First-principles data

an isolated pair of neutral Si and P atoms, lowest electronic state found, spin-unrestricted by scalar-relativistic r2SCAN (remark: spin-contaminated, so the true ground state's may differ) → number of spin-up minus spin-down electrons with the atoms 0.3 Å apart 1
3C-SiC, oxygen atom occupying a carbon lattice site (OC), lowest-energy structure taken separately for each charge by r2SCAN (remark: not checked against measurements) → (+1/+2) defect level above the top of the valence band 1.53 eV, pressure coefficient of ε(+2/+1) − EV 3 meV/GPa, pressure coefficient of EC − ε(+2/+1) -5 meV/GPa
Pca2₁ ZrO2 with 6.25% Ti on the cation sites, (111) film, 0% biaxial strain, Zr30Ti2O64 SQS cell, homogeneous polarization switching via Pbcm with O crossing the cation planes by r2SCAN+rVV10 → average anion displacement during polarization switching, measured against the cations 0.708 Å, path-averaged dynamical charge of the anion -2.02 e
β-Si3N4 in P63/m, No. 176, silicon self-interstitial (Si_i), charge -1, spin 1/2, about Cs symmetry, nucleus: Si with 4 N at 1.83 to 1.84 Å and 1 Si at 2.28 Å, 2.28 Å from the atom with the most spin by PBEsol on HSE06 geometries → atomic spin population (Voronoi partitioning) 0.001 electrons
single oxygen solute atom on a substitutional site 4.1 Å below the (111) surface of copper, O shifts off the site during geometry optimization by r2SCAN+rVV10 on rescaled rev-vdW-DF2 geometries (remark: the same calculation in rev-vdW-DF2 missed its lab check on pure metals) → substitution energy of O for Cu (O referenced to gas-phase H2O minus H2, Cu to solid Cu) 2.67 eV
TiSi2 in Fddd, No. 70, vacancy-mediated migration of germanium, substitutional on the Si site, paired with V_Si, lattice parameters a < b < c by r2SCAN → Bader charge of Ge in the lowest-energy configuration -0.67 e, m_Ge, lowest-energy state 0.0 μB, ground-state relaxation volume 2.1 Å3, shortest Ge–Ti interatomic distance in the most stable configuration 2.57 Å, shortest Ge–Si interatomic distance in the most stable configuration 2.58 Å
zinc-blende InAs in F-43m, W on In's site by r2SCAN+rVV10 with HSE06 band edges (remark: a further charge may be stable; this method missed its lab check) → most positive stable charge 1 e, lowest stable charge state 0.00 e
pair of bare Mo(110) and, as its reference, amorphous SiO2 with 4.1 OH/nm², initial uptake of Mo(CO)6 after the inhibitor aniline (100 Pa; a layer with a one-molecule gap in each cell wherever it stays), precursor pressure of 10 Pa by transition-state theory on r2SCAN+rVV10 (no better than guessing on published processes) (remark: this method missed its lab check on sticking probabilities; first steps on ideal surfaces, not a film's selectivity; one patch of a glass that a learned potential made; the slab has a lower form; this approach missed its lab check on selectivity; uptake on Mo(110) may be too high) → base-10 logarithm of the uptake rate on Mo(110) relative to SiO2 at 150 °C 9.9, base-10 logarithm of the uptake rate on Mo(110) relative to SiO2 at 250 °C 8.8, base-10 logarithm of the uptake rate on Mo(110) relative to SiO2 at 350 °C 8.1
ionizing electron–TaF3(OH) collision in the gas phase that yields the TaF3 cation, a neutral OH fragment and 2 free electrons by ωB97M-V//ωB97X-D3(BJ) (remark: not checked against measurements) → 0 K thermochemical threshold energy 12.94 eV
gaseous Pb(OH), name: hydroxolead by ωB97X-D3(BJ) → zero-point energy EZP 0.319 eV
a-InGaZnO4 (low density, 5.53 g/cc), metal atom (of those within 4 Å) whose 1s level changes most at an O vacancy (charge +2) by r2SCAN (remark: such values missed their lab check; a learned potential made the glass; some sites include a lasting rearrangement of the glass) → ⁷¹Ga QCC magnitude (C_Q), max. of 10 sites where the metal is Ga 64.4 MHz, standard deviation (1σ) of the magnitude of the ⁷¹Ga quadrupolar coupling constant C_Q over 10 sites where that atom is Ga 18.1 MHz
reaction P2* → 2 P* on Al-terminated γ-TiAl(110) by harmonic transition-state theory on r2SCAN+rVV10//rev-vdW-DF2 (remark: the same calculation in rev-vdW-DF2 missed its lab check on barriers; the slab's lower magnetic state isn't used) → 200 °C forward rate constant, log10(k/s⁻¹) 7.8, 300 °C forward rate constant, log10(k/s⁻¹) 8.8, 400 °C forward rate constant, log10(k/s⁻¹) 9.4, log₁₀(k_−1/s⁻¹), reverse step, per site with θ = 1 for each reacting adsorbate, T = 300 °C 9.2
Pt_Pd in a penta-PdSe2 single layer without substrate by r2SCAN+rVV10 (remark: not checked against measurements) → formation energy when neutral (from fcc Pt and fcc Pd) -0.03 eV
amorphous In-Ga-Zn oxide (In:Ga:Zn = 1:3:2), Ga atom (bonded to 4 O; 3.61 Å from the defect) at an O vacancy holding one H (charge -1; as H on metal; the missing O was bonded to 1 In and 2 Ga; nearest metals Ga at 1.5 Å, Ga at 1.7 Å, In at 2.7 Å, Zn at 3.1 Å and In at 3.5 Å) by r2SCAN (remark: not checked against measurements; a learned potential made the glass; metals trap two of the electrons, and in HSE06 such forms are almost never as stable as charge +1; without the cell's charged background, about 0.2 eV higher per unit of positive charge; with the core hole its sign may differ) → Ga 1s XPS binding energy shift (initial-state approximation) referenced to the mean of all Ga sites in the defect-free film 0.24 eV, Ga 1s BE shift (initial state only, same atom, defective minus pristine) -0.06 eV
2H-WSe2, chlorine-vacancy pair (ClSe–VSe), 2H polytype, at the measured lattice, charge +1, atom: Cl with 3 W at 2.43 Å, part of the defect by PBEsol ΔSCF on r2SCAN geometries (remark: such values missed their lab check, which had only other elements) → Cl 2p binding energy minus that of chlorine substituting for selenium in charge state +1 0.02 eV
Ar + Os system (two neutral atoms in free space), lowest state found, impact parameter b = 0, vs. Ecm by scalar-relativistic r2SCAN (remark: not checked against measurements; lacks spin-orbit coupling, which matters here) → r_min(E = 1 eV) 2.219 Å, r_min(E = 3 eV) 1.933 Å, r_min(E = 10 eV) 1.619 Å, r_min(E = 30 eV) 1.353 Å, r_min(E = 100 eV) 1.073 Å
amorphous In2O3, O atom (bonded to 4 In; 3.63 Å from the defect) at an O vacancy holding two H (charge +2; as one H on metal and a hydroxyl; the missing O was bonded to 4 In; nearest metals In at 2.1 Å, In at 2.5 Å, In at 2.8 Å, In at 2.9 Å and In at 3.5 Å) by HSE06 on r2SCAN geometries (remark: such values missed their lab check; a learned potential made the glass) → C_Q (e²qQ/h) of ¹⁷O -1.87 MHz
[Ti(C5H7O2)(OH)3(H2O)] species in an aqueous medium, octahedral, singlet, ligand bound by 2 carbonyl O; ligand, in any protonation state: acetylacetonate by B3LYP-D4/C-PCM with 12 explicit outer waters → mean bond length from Ti to the ligand's carbonyl O 2.078 Å, Ti–O(H) bond length (avg.) 1.849 Å, mean bond length ⟨Ti–Ow⟩ 2.232 Å, number of H-bonds donated to outer-shell waters 5, nHB accepted from outer-shell waters 5
amorphous In-Ga-Zn oxide (In:Ga:Zn = 2:1:2), O atom (bonded to 2 Ga and 1 Zn; 2.77 Å from the defect) at an O vacancy holding one H (charge -1; as H on metal; the missing O was bonded to 2 Ga and 1 Zn; nearest metals Zn at 1.7 Å, Ga at 1.8 Å, Ga at 2.6 Å, Zn at 2.9 Å and In at 3.2 Å) by r2SCAN (remark: such values missed their lab check; a learned potential made the glass; it may ionize in a larger cell; metals trap two of the electrons, and in HSE06 such forms are almost never as stable as charge +1; includes a lasting rearrangement of the glass) → C_Q (e²qQ/h) of ¹⁷O 4.73 MHz, ηQ 0.83
diamond cubic Si, germanium-oxygen pair (Ge_Si–O_i), charge 0, C1 but nearly Cs symmetry, atom: the defect's O, with 2 Si as neighbours by r2SCAN → Si–O–Si bond angle 166 °
monoclinic HfO2 in P21/c, No. 14, missing oxygen atom (VO), O site with Hf coordination number 4 and average bond distance 2.20 Å, supercell moment 1 μB for charge -1, 2 μB for charge -2 by DD-r2SCAN (remark: the spin is unsure; the host also self-traps holes; such values missed their lab check) → vertical transition energy for radiative hole capture, initial charge state -2 5.38 eV
the reaction HCOOH* → COOH* + H* on Ir(111) precovered with 11.6 F per nm², 1.03 nm² cell by harmonic transition-state theory on optB88-vdW//rev-vdW-DF2 (remark: the same calculation in rev-vdW-DF2 missed its lab check on clean surfaces' barriers; any barrier to entering the layer is left out) → log10 of the reactive uptake coefficient at 300 °C, excluding site blocking by the layer 0.0
the gas-phase oxidative addition RhCl(CO) + HI → RhHClI(CO) by ωB97X-D3(BJ) → Hirshfeld partial charge on Rh in the reaction product 0.39 e
Ruddlesden-Popper form of Ba3Ti2O7, film orientation: (001), biaxial strain: -2%, SG: I4/mmm by DD-PBE0 on r2SCAN+rVV10 geometries (remark: not checked against measurements) → theoretical band gap 3.55 eV